Simulation summary

[r²SCAN] hexagonal KZnP [P6₃/mmc], neutral missing zinc atom (v_Zn), under -1% of biaxial strain in the (0001) plane, 24-atom cell, from the pure elements (remark: doubtful: it includes the strain energy of another functional's geometry): energy of formation = 2.50 eV
[r²SCAN] trigonal Cd₃ZnS₂Se₂ [P3m1], neutral missing sulfur atom (v_S) (next to 1 Cd and 3 Zn), 32-atom cell, from the pure elements: energy of formation = 3.14 eV
[r²SCAN] trigonal Na₂PdC₂ [P3̄m1], neutral palladium-on-sodium antisite defect (Pd_Na), under -2% of biaxial strain in the (0001) plane (on the ordered crystal's own axes), 30-atom cell, from the pure elements (remark: doubtful: it includes the strain energy of another functional's geometry): energy of formation = 2.45 eV
[GGA-PBE] trigonal InGaN₂ [P3m1], neutral missing indium atom (v_In), under -1% of biaxial strain in the (0001) plane (on the ordered crystal's own axes), 36-atom cell, from the pure elements: energy of formation = 5.54 eV
[LDA] orthorhombic PbSnO₂ [Pmm2], neutral missing oxygen atom (v_O) (next to 1 Pb and 3 Sn), 24-atom cell, from the pure elements (remark: doubtful: it includes the strain energy of another functional's geometry): energy of formation = 4.35 eV
[PET-OMat-S (machine-learned potential)] rock-salt ScP, neutral hydrogen at an interstitial site (Hᵢ), 32-atom cell, Sc-rich: energy of formation = 0.68 eV
[GGA-PBEsol] monoclinic TaNbP₂ [Pc], neutral tantalum-on-niobium antisite defect (Ta_Nb), 32-atom cell, from the pure elements: energy of formation = 0.15 eV
[GGA-PBEsol] monoclinic Cu₂InAlO₄ [P2/m], neutral indium-on-aluminum antisite defect (In_Al), 32-atom cell, from the pure elements (remark: doubtful): energy of formation = 3.74 eV
[PET-OMat-S (machine-learned potential)] ZrCuSiP [P4/nmm], neutral H interstitial, 32-atom cell, from the pure elements: energy of formation = 0.69 eV
[SevenNet-0 (machine-learned potential)] rhombohedral ScInAl₂O₆ [R3], neutral fluorine at an interstitial site (Fᵢ), 40-atom cell, from the pure elements: energy of formation = 1.17 eV
[MACE-MPA-0 (machine-learned potential)] tetragonal AuAg₉In₂ [P4/mmm], neutral indium-on-silver antisite defect (In_Ag) (site 2 of 4), 24-atom cell, from the pure elements: energy of formation = 0.22 eV
[MACE-MPA-0 (machine-learned potential)] BiSb₃Se₂Te₄, neutral antimony-on-selenium antisite defect (Sb_Se) (next to 1 Bi and 5 Sb) in a sheet, 20-atom cell, from the pure elements: energy of formation = 1.18 eV
[GGA-PBEsol] trigonal Ge₅Si₃ [P3m1], neutral hydrogen at an interstitial site (Hᵢ), 32-atom cell, Ge-rich: energy of formation = 1.34 eV
[LDA] rhombohedral GeSb₂Se₂Te₂ [R3m], neutral missing germanium atom (v_Ge), 28-atom cell, from the pure elements (remark: doubtful: it includes the strain energy of another functional's geometry): energy of formation = 1.63 eV
[LDA] monoclinic ZrTiSi₂ [P2₁/m], neutral missing titanium atom (v_Ti), 32-atom cell, from the pure elements (remark: doubtful: it includes the strain energy of another functional's geometry): energy of formation = 3.61 eV
[GGA-PBEsol] rhombohedral Pb₂SSe [R3̄m], neutral missing lead atom (v_Pb), 28-atom cell, from the pure elements (remark: doubtful): energy of formation = 1.84 eV
[GGA-PBE] InGaAl2N4 [P2221], neutral Al vacancy (site 2 of 2), 32-atom cell, from the pure elements: energy of formation = 8.83 eV
[PBE+D3(BJ)] monoclinic Al₄SiO₈ [C2/m], neutral missing oxygen atom (v_O) (next to 3 Al), 26-atom cell, from the pure elements (remark: doubtful: it includes the strain energy of another functional's geometry): energy of formation = 6.18 eV
[PET-OMat-S+D3(BJ) (machine-learned potential)] monoclinic Ga₃AlN₄ [Cm], neutral missing aluminum atom (v_Al) (site 1 of 2), 32-atom cell, from the pure elements: energy of formation = 9.38 eV
[SevenNet-0 (machine-learned potential)] CuAu-ordered InGaSb₂, neutral fluorine at an interstitial site (Fᵢ), 32-atom cell, from the pure elements: energy of formation = -1.81 eV
[r²SCAN+rVV10] TaWS3Te [P3m1], neutral S interstitial, 24-atom cell, from the pure elements: energy of formation = 3.48 eV
[r²SCAN+D3(BJ)] BiSb3SeTe5 [Cm], neutral Te-on-Sb antisite (site 2 of 3), 30-atom cell, from the pure elements (remark: doubtful: it includes the strain energy of another functional's geometry): energy of formation = 1.04 eV
[GGA-PBEsol] hexagonal TiWBSe [P6̄m2], neutral missing titanium atom (v_Ti), 32-atom cell, from the pure elements: energy of formation = 4.19 eV
[SevenNet-l3i5 (machine-learned potential)] Sn3SiGe4 [P3m1], neutral Sn vacancy (site 1 of 3), 32-atom cell, from the pure elements: energy of formation = 1.40 eV
[GGA-PBE] trigonal Cd₂SSe [P3m1], neutral missing sulfur atom (v_S), 36-atom cell, from the pure elements (remark: doubtful: it includes the strain energy of another functional's geometry): energy of formation = 2.30 eV
[r²SCAN] rhombohedral Zr₃WTiC₅ [R3m], neutral tungsten-on-zirconium antisite defect (W_Zr) (site 2 of 3), 30-atom cell, from the pure elements (remark: doubtful: the cells may differ in a second way, such as a distortion that only some of them made, so their differences needn't come from the stated change): energy of formation = 1.74 eV
[r²SCAN] cubic Y₄Bi₃Sb [Pm3̄m], neutral antimony-on-bismuth antisite defect (Sb_Bi), 32-atom cell, from the pure elements: energy of formation = -0.54 eV
[GGA-PBE] monoclinic CuGaW₂O₈ [P2], neutral native oxygen interstitial (Oᵢ), 24-atom cell, from the pure elements: energy of formation = 2.33 eV
[GGA-PBEsol] monoclinic Pt₄GeSi₃ [Pm], neutral silicon-on-platinum antisite defect (Si_Pt) (site 4 of 4), 32-atom cell, from the pure elements: energy of formation = 2.82 eV
[MACE-MPA-0 (machine-learned potential)] trigonal Pb₃S₂Se [P3̄m1], neutral missing sulfur atom (v_S), 24-atom cell, from the pure elements: energy of formation = 2.02 eV
[GGA-PBE] orthorhombic Na₂ZnS₂ [Ibam], neutral missing zinc atom (v_Zn), 30-atom cell, from the pure elements: energy of formation = 3.56 eV
[r²SCAN] cubic Ti₄C₃N [Pm3̄m], neutral native carbon interstitial (Cᵢ), 32-atom cell, from the pure elements: energy of formation = 4.11 eV